Simulation summary

1. MgY2ScC (space group #123): HSE lowest q = 0 optical phonon frequency ν_opt (minus sign if imaginary) 122.0 cm⁻¹
2. Mg2CdZnS4 (space group R3m): PET-OMAD-S (machine-learned potential) lowest q = 0 optical phonon frequency ν_opt (minus sign if imaginary) 73.70 cm⁻¹, average lattice thermal conductivity at room temperature 1.424 W/m·K, κ_L (⊥ c, 300 K) 1.528 W/m·K, lattice thermal conductivity parallel to c (300 K) 1.216 W/m·K, κ_l,avg (300 K, no isotope scattering) 1.428 W/m·K
3. Cs2Rb2NaAg3S4 (space group #42): GGA-PBEsol lowest q = 0 optical phonon frequency ν_opt (minus sign if imaginary) 33.50 cm⁻¹
4. GeIBr (space group #12): DFT-LDA lowest q = 0 optical phonon frequency ν_opt (minus sign if imaginary) 48.02 cm⁻¹